Computed values

Compound, Symmetry, Functional, Result
Rh4O3, P-4m2, DFT-r2SCAN, ρ 9.38 g/cc; decomposition energy ΔE_d (compound minus competing phases) 86 meV per atom; energy of cohesion 4.88 eV/atom; density of states at the Fermi level 0.74 per eV per atom
MoAuN, P-31m, DFT-r2SCAN, E_form -0.33 eV/atom